Simulation summary

Compound & Symmetry & experiment & Functional & Calculated smallest direct gap [eV] \\
\hline
scheelite-type yttrium vanadate & - & YVO4 (I41/amd): band gap = 3.8 eV & HSE06 & 4.534 \\
BaYAgTe3 & Cmcm & - & HSE12s+SOC & 1.463 \\